Calculated properties

DFT-r2SCAN run on Sc5HfN5 (C2/m, no. 12) finished: plasma frequency = 3.74 eV, rms Fermi velocity = 4.93 ×10⁵ m/s, resistivity times mean free path = 18.4 ×10⁻¹⁶ Ω m², lowest plasma frequency = 3.29 eV, highest plasma frequency = 3.97 eV, resistivity times mean free path along best axis = 16.0 ×10⁻¹⁶ Ω m²
DFT-r2SCAN run on Ga3Ge (P4/mmm, no. 123) finished: plasma frequency = 12.06 eV, rms Fermi velocity = 15.9 ×10⁵ m/s, resistivity times mean free path = 5.53 ×10⁻¹⁶ Ω m², lowest plasma frequency = 11.26 eV, highest plasma frequency = 13.52 eV, resistivity times mean free path along best axis = 4.47 ×10⁻¹⁶ Ω m²
DFT-r2SCAN run on Mg14ZnAl (P4/mmm, no. 123) finished: plasma frequency = 7.00 eV, rms Fermi velocity = 10.2 ×10⁵ m/s, resistivity times mean free path = 10.7 ×10⁻¹⁶ Ω m², lowest plasma frequency = 6.89 eV, highest plasma frequency = 7.20 eV, resistivity times mean free path along best axis = 10.2 ×10⁻¹⁶ Ω m²
DFT-r2SCAN run on BaZnGa (P-1, no. 2) finished: plasma frequency = 2.12 eV, rms Fermi velocity = 3.59 ×10⁵ m/s, resistivity times mean free path = 42.6 ×10⁻¹⁶ Ω m², lowest plasma frequency = 1.82 eV, highest plasma frequency = 2.42 eV, resistivity times mean free path along best axis = 33.5 ×10⁻¹⁶ Ω m²
DFT-r2SCAN run on La3Pd7B2 (R-3m) finished: plasma frequency = 3.25 eV, rms Fermi velocity = 3.52 ×10⁵ m/s, resistivity times mean free path = 17.1 ×10⁻¹⁶ Ω m², lowest plasma frequency = 3.03 eV, highest plasma frequency = 3.65 eV, resistivity times mean free path along best axis = 14.4 ×10⁻¹⁶ Ω m²
DFT-r2SCAN run on CaScHfIr2 (I-4m2, no. 119) finished: plasma frequency = 3.95 eV, rms Fermi velocity = 5.40 ×10⁵ m/s, resistivity times mean free path = 17.5 ×10⁻¹⁶ Ω m², lowest plasma frequency = 3.18 eV, highest plasma frequency = 5.15 eV, resistivity times mean free path along best axis = 10.2 ×10⁻¹⁶ Ω m²
DFT-r2SCAN run on Y5Pt2In (I4/mcm) finished: plasma frequency = 2.24 eV, rms Fermi velocity = 2.32 ×10⁵ m/s, resistivity times mean free path = 25.0 ×10⁻¹⁶ Ω m², lowest plasma frequency = 2.23 eV, highest plasma frequency = 2.26 eV, resistivity times mean free path along best axis = 24.8 ×10⁻¹⁶ Ω m²
DFT-r2SCAN run on Ta2Nb4Si3C3 (C2/c, no. 15) finished: plasma frequency = 4.17 eV, rms Fermi velocity = 5.60 ×10⁵ m/s, resistivity times mean free path = 16.8 ×10⁻¹⁶ Ω m², lowest plasma frequency = 3.78 eV, highest plasma frequency = 4.86 eV, resistivity times mean free path along best axis = 12.9 ×10⁻¹⁶ Ω m²
DFT-r2SCAN run on La11Ag9Au4 (Cmmm, no. 65) finished: plasma frequency = 2.69 eV, rms Fermi velocity = 3.09 ×10⁵ m/s, resistivity times mean free path = 22.6 ×10⁻¹⁶ Ω m², lowest plasma frequency = 2.28 eV, highest plasma frequency = 3.33 eV, resistivity times mean free path along best axis = 15.8 ×10⁻¹⁶ Ω m²
DFT-r2SCAN run on YMg6Zr (P4/mmm, no. 123) finished: plasma frequency = 2.97 eV, rms Fermi velocity = 5.68 ×10⁵ m/s, resistivity times mean free path = 33.7 ×10⁻¹⁶ Ω m², lowest plasma frequency = 2.94 eV, highest plasma frequency = 3.05 eV, resistivity times mean free path along best axis = 33.1 ×10⁻¹⁶ Ω m²
DFT-r2SCAN run on HfZn2Ge (P4/mmm, no. 123) finished: plasma frequency = 6.58 eV, rms Fermi velocity = 8.94 ×10⁵ m/s, resistivity times mean free path = 11.0 ×10⁻¹⁶ Ω m², lowest plasma frequency = 6.17 eV, highest plasma frequency = 6.77 eV, resistivity times mean free path along best axis = 10.4 ×10⁻¹⁶ Ω m²
DFT-r2SCAN run on ThZn4 (I4/mmm, no. 139) finished: plasma frequency = 5.17 eV, rms Fermi velocity = 6.72 ×10⁵ m/s, resistivity times mean free path = 12.8 ×10⁻¹⁶ Ω m², lowest plasma frequency = 5.16 eV, highest plasma frequency = 5.20 eV, resistivity times mean free path along best axis = 12.3 ×10⁻¹⁶ Ω m²
DFT-r2SCAN run on MgAu4In (Cmmm) finished: plasma frequency = 7.75 eV, rms Fermi velocity = 12.0 ×10⁵ m/s, resistivity times mean free path = 10.1 ×10⁻¹⁶ Ω m², lowest plasma frequency = 7.59 eV, highest plasma frequency = 7.99 eV, resistivity times mean free path along best axis = 9.58 ×10⁻¹⁶ Ω m²
DFT-r2SCAN run on Hf4Pd15Au (P4/mmm, no. 123) finished: plasma frequency = 3.46 eV, rms Fermi velocity = 6.12 ×10⁵ m/s, resistivity times mean free path = 27.4 ×10⁻¹⁶ Ω m², lowest plasma frequency = 2.15 eV, highest plasma frequency = 3.95 eV, resistivity times mean free path along best axis = 21.4 ×10⁻¹⁶ Ω m²
DFT-r2SCAN run on ScHf3Pt12 (P4/mmm, no. 123) finished: plasma frequency = 2.97 eV, rms Fermi velocity = 4.49 ×10⁵ m/s, resistivity times mean free path = 30.2 ×10⁻¹⁶ Ω m², lowest plasma frequency = 2.82 eV, highest plasma frequency = 3.04 eV, resistivity times mean free path along best axis = 29.7 ×10⁻¹⁶ Ω m²
DFT-r2SCAN run on CoZn (P4/mmm, no. 123) finished: plasma frequency = 3.77 eV, rms Fermi velocity = 3.29 ×10⁵ m/s, resistivity times mean free path = 13.5 ×10⁻¹⁶ Ω m², lowest plasma frequency = 3.36 eV, highest plasma frequency = 3.95 eV, resistivity times mean free path along best axis = 11.4 ×10⁻¹⁶ Ω m²
DFT-r2SCAN run on LaCoAl4 (Cmcm, no. 63) finished: plasma frequency = 4.01 eV, rms Fermi velocity = 5.52 ×10⁵ m/s, resistivity times mean free path = 18.0 ×10⁻¹⁶ Ω m², lowest plasma frequency = 2.37 eV, highest plasma frequency = 4.99 eV, resistivity times mean free path along best axis = 11.4 ×10⁻¹⁶ Ω m²
DFT-r2SCAN run on LaPtAg (Pnma, no. 62) finished: plasma frequency = 3.18 eV, rms Fermi velocity = 4.51 ×10⁵ m/s, resistivity times mean free path = 23.4 ×10⁻¹⁶ Ω m², lowest plasma frequency = 2.75 eV, highest plasma frequency = 3.63 eV, resistivity times mean free path along best axis = 18.0 ×10⁻¹⁶ Ω m²
DFT-r2SCAN run on La2AlSi2 (Pbam, no. 55) finished: plasma frequency = 2.57 eV, rms Fermi velocity = 4.05 ×10⁵ m/s, resistivity times mean free path = 31.6 ×10⁻¹⁶ Ω m², lowest plasma frequency = 2.27 eV, highest plasma frequency = 2.89 eV, resistivity times mean free path along best axis = 23.2 ×10⁻¹⁶ Ω m²
r²SCAN+rVV10 run on La8As3P3N (R-3m, no. 166) finished: plasma frequency = 2.46 eV, rms Fermi velocity = 4.10 ×10⁵ m/s, resistivity times mean free path = 35.1 ×10⁻¹⁶ Ω m², lowest plasma frequency = 2.33 eV, highest plasma frequency = 2.53 eV, resistivity times mean free path along best axis = 33.6 ×10⁻¹⁶ Ω m²
DFT-r2SCAN run on Ca5Cu2Zn (I4/mcm) finished: plasma frequency = 3.20 eV, rms Fermi velocity = 4.19 ×10⁵ m/s, resistivity times mean free path = 21.0 ×10⁻¹⁶ Ω m², lowest plasma frequency = 2.91 eV, highest plasma frequency = 3.34 eV, resistivity times mean free path along best axis = 19.2 ×10⁻¹⁶ Ω m²
DFT-r2SCAN run on SrCo2SbN (Cmcm, no. 63) finished: plasma frequency = 1.27 eV, rms Fermi velocity = 2.13 ×10⁵ m/s, resistivity times mean free path = 72.7 ×10⁻¹⁶ Ω m², lowest plasma frequency = 1.19 eV, highest plasma frequency = 1.33 eV, resistivity times mean free path along best axis = 70.3 ×10⁻¹⁶ Ω m²
DFT-r2SCAN run on V2FePtN (P4/mmm) finished: plasma frequency = 4.56 eV, rms Fermi velocity = 3.57 ×10⁵ m/s, resistivity times mean free path = 9.70 ×10⁻¹⁶ Ω m², lowest plasma frequency = 4.46 eV, highest plasma frequency = 4.61 eV, resistivity times mean free path along best axis = 9.53 ×10⁻¹⁶ Ω m²
DFT-r2SCAN run on ScCo12B6 (R-3m, no. 166) finished: plasma frequency = 2.85 eV, rms Fermi velocity = 2.07 ×10⁵ m/s, resistivity times mean free path = 15.4 ×10⁻¹⁶ Ω m², lowest plasma frequency = 2.55 eV, highest plasma frequency = 2.98 eV, resistivity times mean free path along best axis = 15.2 ×10⁻¹⁶ Ω m²
DFT-r2SCAN run on Zr5NiRu4 (P4/mmm) finished: plasma frequency = 3.18 eV, rms Fermi velocity = 4.74 ×10⁵ m/s, resistivity times mean free path = 26.1 ×10⁻¹⁶ Ω m², lowest plasma frequency = 2.85 eV, highest plasma frequency = 3.33 eV, resistivity times mean free path along best axis = 24.7 ×10⁻¹⁶ Ω m²
DFT-r2SCAN run on Ce2GeNbN5 (Cmc2_1, no. 36) finished: plasma frequency = 0.95 eV, rms Fermi velocity = 0.90 ×10⁵ m/s, resistivity times mean free path = 60.1 ×10⁻¹⁶ Ω m², lowest plasma frequency = 0.44 eV, highest plasma frequency = 1.20 eV, resistivity times mean free path along best axis = 38.7 ×10⁻¹⁶ Ω m²
DFT-r2SCAN run on Y2AlSnC (P4/mmm) finished: plasma frequency = 4.16 eV, rms Fermi velocity = 5.35 ×10⁵ m/s, resistivity times mean free path = 16.4 ×10⁻¹⁶ Ω m², lowest plasma frequency = 3.79 eV, highest plasma frequency = 4.82 eV, resistivity times mean free path along best axis = 11.2 ×10⁻¹⁶ Ω m²
DFT-r2SCAN run on Hf2Pt2CuZn (Ibam, no. 72) finished: plasma frequency = 3.45 eV, rms Fermi velocity = 4.35 ×10⁵ m/s, resistivity times mean free path = 19.0 ×10⁻¹⁶ Ω m², lowest plasma frequency = 3.22 eV, highest plasma frequency = 3.65 eV, resistivity times mean free path along best axis = 17.2 ×10⁻¹⁶ Ω m²
DFT-r2SCAN run on Sc2ZrCu4Ge4 (Immm) finished: plasma frequency = 3.11 eV, rms Fermi velocity = 4.55 ×10⁵ m/s, resistivity times mean free path = 26.5 ×10⁻¹⁶ Ω m², lowest plasma frequency = 2.47 eV, highest plasma frequency = 3.49 eV, resistivity times mean free path along best axis = 22.9 ×10⁻¹⁶ Ω m²
DFT-r2SCAN run on Y2Zr (C2/m, no. 12) finished: plasma frequency = 2.10 eV, rms Fermi velocity = 2.47 ×10⁵ m/s, resistivity times mean free path = 29.1 ×10⁻¹⁶ Ω m², lowest plasma frequency = 1.12 eV, highest plasma frequency = 3.00 eV, resistivity times mean free path along best axis = 14.7 ×10⁻¹⁶ Ω m²
DFT-r2SCAN run on Ca3Pt2Zn3 (Pnma) finished: plasma frequency = 2.31 eV, rms Fermi velocity = 3.43 ×10⁵ m/s, resistivity times mean free path = 33.8 ×10⁻¹⁶ Ω m², lowest plasma frequency = 1.97 eV, highest plasma frequency = 2.49 eV, resistivity times mean free path along best axis = 29.5 ×10⁻¹⁶ Ω m²
DFT-r2SCAN run on HfPdAu (C2/m, no. 12) finished: plasma frequency = 4.55 eV, rms Fermi velocity = 6.75 ×10⁵ m/s, resistivity times mean free path = 16.5 ×10⁻¹⁶ Ω m², lowest plasma frequency = 4.23 eV, highest plasma frequency = 4.74 eV, resistivity times mean free path along best axis = 15.6 ×10⁻¹⁶ Ω m²